{"formula": "AlHSe", "sg": "P21/c", "xc": "r2SCAN+rVV10", "formation energy from the elements [eV per atom]": -0.56}
{"formula": "Tl5Nb2S4Br9", "sg": "Immm", "xc": "DFT-r2SCAN", "magnetization M [Bohr magnetons per atom]": 0.00}
{"formula": "EuIrSi", "sg": "Pnma", "xc": "DFT-r2SCAN", "formation energy from the elements [eV per atom]": -0.83}
{"formula": "PbCsAs", "sg": "Pmn21", "xc": "DFT-HSE06", "calculated band-gap energy [eV]": 0.56}
{"formula": "Na2H2S3O10F2", "sg": "P1", "xc": "DFT-r2SCAN", "r2SCAN high-frequency relative permittivity": 2.03}
{"formula": "Al11Mn10Si9", "sg": "P4", "xc": "DFT-r2SCAN", "largest atom-resolved magnetic moment [μB]": 0.77, "saturation magnetisation μ_0M_s [T]": 0.03, "abs((N_↑ − N_↓)/(N_↑ + N_↓)) at EF [%]": 88, "energetic preference for ferromagnetism over the lowest-lying alternative ordering [meV per magnetic atom]": 25}
{"formula": "GaSbO3", "sg": "R-3", "xc": "r2SCAN+D4", "formation energy from the elements [eV per atom]": -1.76}
{"formula": "InCu2NaI6", "sg": "C2", "xc": "an optimally tuned hybrid (PBE-based)", "SR exact-exchange weight from optimal tuning [%]": 41.3, "second central moment of the Wannier function used in the tuning procedure [Å²]": 2.31}